compound; symmetry; case; method; result
tetragonal Fe5GaPb2; I4/mmm, tetragonal; -; DFT-PBEsol; lowest optical phonon at the zone centre (negative if imaginary) -94.20 cm⁻¹
rhombohedral SrTiH4; R-3m, rhombohedral; -; DFT-PBEsol; lowest optical phonon at the zone centre (negative if imaginary) 125.4 cm⁻¹
triclinic C14H12N2O4; P-1, triclinic; at p = 3 GPa; PET-OMAD-S+D3(BJ) (machine-learned potential); lowest optical phonon at the zone centre (negative if imaginary) 86.93 cm⁻¹
cubic BeMg3S4; P-43m, cubic; -; DFT-PBEsol; "lowest optical phonon at the zone centre (negative if imaginary) 115.7 cm⁻¹; mean electronic relative permittivity 4.460; long-wavelength refractive index (mean over directions) 2.112; birefringence (extraordinary less ordinary index) 0.000"
triclinic AgBiS; P1, triclinic; -; DFT-PBEsol; lowest optical phonon at the zone centre (negative if imaginary) 33.47 cm⁻¹
monoclinic C18H8N4O2; P2_1/c, monoclinic; at p = 2 GPa; r2SCAN+D3(BJ); lowest optical phonon at the zone centre (negative if imaginary) 37.87 cm⁻¹
hexagonal Pt2Al; P6_3/mmc, hexagonal; -; DFT-PBEsol; lowest optical phonon at the zone centre (negative if imaginary) 76.86 cm⁻¹
cubic HfFePb2O6; Fm-3m, cubic; -; SevenNet-0 (machine-learned potential); lowest optical phonon at the zone centre (negative if imaginary) -138.6 cm⁻¹
YTiNi; Pnma; -; DFT-PBEsol; lowest optical phonon at the zone centre (negative if imaginary) 79.77 cm⁻¹
CsIF2; P63/mmc; -; BLYP; lowest optical phonon at the zone centre (negative if imaginary) 15.57 cm⁻¹
trigonal BaScCoO6; P312, trigonal; -; MACE-MPA-0 (machine-learned potential); lowest optical phonon at the zone centre (negative if imaginary) -54.22 cm⁻¹
VSiP; P4/nmm; -; DFT-PBEsol; lowest optical phonon at the zone centre (negative if imaginary) 157.4 cm⁻¹